Simulation summary

We ran HSE06-D3(BJ) on r2SCAN+rVV10 geometries on a bilayer of α-In2Se3-type In2Te3 (fourfold side down) midway between AbBcA BaAcB and AbBcA CbBaC stacking (sites labeled bottom to top, uppercase for anions and lowercase for cations) (remark: not checked against measurements; a layer's own planes slip at some shifts, so it may keep its form only by symmetry; sensitive to the layer spacing, which this method didn't relax) and found that its ΔE relative to AbBcA BaAcB stacking is 40.23 meV per unit cell.
We ran rev-vdW-DF2 on a bilayer of α-In2Se3-type Al2Te3 (fourfold side down) in AbBcA CbBaC stacking (sites labeled bottom to top, uppercase for anions and lowercase for cations) (remark: not checked against measurements; rough, as the gap is nearly or fully closed; sensitive to the choice of valence shells) and found that its ΔE relative to AbBcA BaAcB stacking is 0.12 meV per unit cell and its d_int (distance between the layers' facing atomic planes) is 3.422 Å.